Computed values

| Formula | Functional | Remark | Result |
|---|---|---|---|
| I4/mmm Ba2HfS4(001) on P21 HfZrO4(001) [ferroelectric hafnia (100)] | r2SCAN+rVV10 | - | work of separation 1.01 J/m²; shortest distance across 2.63 Å; interface dipole -1.64 eV |
| F-43m CuCl(110) on P42/mnm MgF2(110) | r2SCAN+rVV10 | - | work of separation 0.23 J/m²; shortest distance across 2.18 Å; interface dipole -0.07 eV |
| cubic YbHg (111)/hexagonal Cr2AlC (0001) stack | r2SCAN+rVV10 | - | work of separation 2.79 J/m²; shortest distance across 2.75 Å; contact potential -0.71 eV |
| P6/mmm TaB2(10-11) on P21/m ZrSe3(001) | r2SCAN+rVV10 | this method failed a lab check: work of separation | work of separation 0.83 J/m² |
| hexagonal Ru (0001)/tetragonal Ba2ZnN2 (110) stack | r2SCAN+rVV10 | this method failed a lab check: work of separation | work of separation 2.01 J/m² |
| monoclinic Cu6Sn5 (100)/rhombohedral AlF3 (10-14) stack | r2SCAN+rVV10 | this method failed a lab check: work of separation | work of separation 0.30 J/m² |
| orthorhombic Fe3Al2Si4 (010)/trigonal SiTe2 (01-11) stack | r2SCAN+rVV10 | - | work of separation 1.98 J/m²; shortest distance across 2.27 Å; contact potential -0.92 eV |
| cubic perovskite KMgH3 (100)/orthorhombic K2PtS2 (011) stack | r2SCAN+rVV10 | - | work of separation 0.59 J/m²; shortest distance across 2.55 Å; interface dipole -0.26 eV |
| CrSi2-type NbGe2 (10-10)/tetragonal AlInP2 (100) [zincblende (110)] stack | r2SCAN+rVV10 | this method failed a lab check: work of separation | work of separation 1.44 J/m² |
| rhombohedral RbLaSe2 (10-14)/tetragonal PbTiO3 (100) stack | r2SCAN+rVV10 | - | work of separation 0.79 J/m²; shortest distance across 2.53 Å; interface dipole 0.10 eV |
| LiCl (001)–Ag (111) interface | r2SCAN+rVV10 | this method failed a lab check: a work of adhesion's change between two substrates | work of separation 0.37 J/m²; work of adhesion (at most twice the metal's surface energy) 0.37 J/m²; contact angle 135 degrees |
| Pca21 HfO2(100) on P4/nmm Ba2OTe(001) | r2SCAN+rVV10 | - | work of separation 0.77 J/m²; shortest distance across 2.81 Å; interface dipole 1.51 eV |